- monoclinic Ag5Ga5Te6S4 (P2, monoclinic): hybrid DFT (HSE06) theoretical energy gap 1.4 eV
- tetragonal LaIrP (I4_1md, tetragonal): DFT (r2SCAN) formation energy per atom -1.3 eV/atom
- orthorhombic CoNiGe2 (Pmn2_1, orthorhombic): DFT (r2SCAN) formation energy per atom -0.2 eV/atom
- L10 VRh: DFT (r2SCAN) theoretical energy gap 0.0 eV